A (0001) slab of Li3MgGa2 (space group P6_3/mmc, No. 194) was studied in DFT-r2SCAN, where its work function equals 2.98 eV.